Computed values

The (1 0 0) facet of tetragonal BaGe₂NiRu [I4̄m2, no. 119] (6.1 Å slab) was studied in r2SCAN+rVV10, where its near-Fermi-level density of states (DOS, window half-width ≈ 0.2 eV) equals 0.463 states/eV per atom. Within r2SCAN, the (1 1 0) facet of tetragonal Cr₅W₄ [I4/mmm, no. 139] (12.6 Å slab) is found to have a near-Fermi-level density of states (DOS, window half-width ≈ 0.2 eV) of 0.714 states/eV per atom. Within HSE06, tetragonal FeNb₂Pd [P4/mmm, no. 123] is found to have a near-Fermi-level density of states (DOS, window half-width ≈ 0.2 eV) of 0.741 states/eV per atom and an average vF of 3.998 10⁵ m/s. Within r2SCAN, the (1 1 0) facet of tetragonal Mo₅Nb₄W [P4/mmm, no. 123] (9.0 Å slab) (remark: doubtful) is found to have a near-Fermi-level density of states (DOS, window half-width ≈ 0.2 eV) of 0.709 states/eV per atom.